optB88-vdW//rev-vdW-DF2 run on reaction Mo(N(CH3)2)4* + O* → Mo(CH3NCH2)(N(CH3)2)3* + OH* on Mo(110) precovered with 4.6 O per nm², slab area 1.75 × 10⁻¹⁴ cm² per cell (remark: the same calculation in rev-vdW-DF2 missed its lab check on clean surfaces' barriers; the clean surface's cell may differ in width) finished: change in apparent activation energy relative to the clean surface, both measured from the gas phase = 0.52 eV